First-principles data

When ordered Hg<sub>0.5</sub>Zn<sub>0.5</sub>S (P3m1, trigonal) (-1.2% equibiaxial strain in (0001)) is calculated with Stillinger-Weber (force field), the energy relative to the unstrained cell is 2.696 meV/atom and the mean in-plane stress, positive in tension is -1.607 GPa.
When Nb3V3Sn2 (R32) is calculated with MACE-MPA-0 (machine-learned potential) (remark: without LO-TO splitting), the highest zone-center phonon is 203 cm-1.
When hcp iridium (+2% equibiaxial strain in (0001)) is calculated with GFN1-xTB (tight binding), the energy relative to the unstrained cell is 9.769 meV/atom and the mean in-plane stress, positive in tension is 3.793 GPa.
When ordered Sc<sub>0.5</sub>Al<sub>0.5</sub>N (P3m1, trigonal) is calculated with revTPSS, the volume is 12.5 Å³/atom.
When ordered Sc<sub>0.125</sub>Ga<sub>0.5</sub>Al<sub>0.375</sub>N (Pm, monoclinic) is calculated with r²SCAN, the shortest distance from Sc to its first shell of neighbours is 2.015 Å and the longest distance from Sc to its first shell of neighbours is 2.117 Å.
We ran WC on Cd<sub>2</sub>SnS<sub>3</sub> (P-3m1, trigonal) and found that its calculated band gap is 0.00 eV.
When MgPb<sub>2</sub>SSe<sub>2</sub> (P-3m1, trigonal) is calculated with PBE, the hole mass (harmonic mean over directions) is 0.193 m_e, the shear modulus (Hill average) is 27.62 GPa, the Young's modulus (Hill average) is 70.64 GPa, the elastic constant C11 is 84.29 GPa and the elastic constant C12 is 34.84 GPa.
We ran GFN1-xTB (tight binding) on NbMo<sub>2</sub>S<sub>3</sub>Se<sub>3</sub> (P3m1, trigonal) (remark: doubtful: it relaxed to a cell whose proportions differ from the given one's by over 8%) and found that its lowest optical phonon at the zone centre (negative if imaginary) is 14.95 cm⁻¹.